Calculated properties

At the SevenNet-0 (machine-learned potential) level, a neutral Zn vacancy in Ca3ZnO4 (Cmmm) (32-atom cell, from the pure elements) shows a formation energy E_f of 4.06 eV.
At the DFT (r2SCAN) level, the neutral point defect Ni_Mn in MnNi6Zn (P4/mmm) (32-atom supercell, referenced to the pure elements) shows a formation energy E_f of 0.94 eV.
At the PET-OMat-S (machine-learned potential) level, the neutral point defect Cu_i in CsIrS2 (P63/mmc) (32-atom supercell, referenced to the pure elements) shows a formation energy E_f of 2.43 eV.
At the hybrid DFT (HSE06) level, a neutral H interstitial in CaCu6O8 (Fm-3m) (30-atom cell, from the pure elements) (remark: doubtful: it includes the strain energy of another functional's geometry) shows a formation energy E_f of -1.09 eV.
According to hybrid DFT (HSE06), the neutral point defect V_Hf (6-fold site) in Hf3B2Bi (P63/mmc) (36-atom supercell, referenced to the pure elements) (remark: doubtful: it includes the strain energy of another functional's geometry) has a formation energy E_f of 8.95 eV.
At the SevenNet-l3i5 (machine-learned potential) level, the neutral point defect V_C in ScMnFe2C (P4/mmm) (40-atom supercell, referenced to the pure elements) shows a formation energy E_f of 0.99 eV.
At the PET-OMAD-S (machine-learned potential) level, a neutral Ag interstitial in Ag5Cu2 (C2/m) (35-atom cell, Cu-rich) (remark: doubtful: a label or description may not fit the structure that was computed) shows a formation energy E_f of 2.64 eV.
According to rVV10, the neutral point defect O_i in BaMoSbO6 (P312) (27-atom supercell, referenced to the pure elements) (remark: doubtful: it includes the strain energy of another functional's geometry) has a formation energy E_f of -0.77 eV.
At the DFT-PBEsol level, the neutral point defect B_i in BaRuRhP2 (I-4m2) (25-atom supercell, referenced to the pure elements) shows a formation energy E_f of 1.02 eV.
According to hybrid DFT (HSE06), the neutral point defect Zn_Rh in ScRhZn4 (F-43m) (24-atom supercell, referenced to the pure elements) (remark: doubtful: it includes the strain energy of another functional's geometry) has a formation energy E_f of 3.41 eV.
According to DFT-PBEsol, the neutral point defect Ge_Sc in Sc2HfPd3Ge3 (Amm2) (36-atom supercell, referenced to the pure elements) has a formation energy E_f of 3.07 eV.
At the r2SCAN+rVV10+SOC level, the neutral point defect Zr_Cu in Sc2ZrNiCu2Al3 (Amm2) (36-atom supercell, referenced to the pure elements) (remark: doubtful: it includes the strain energy of another functional's geometry) shows a formation energy E_f of 2.71 eV.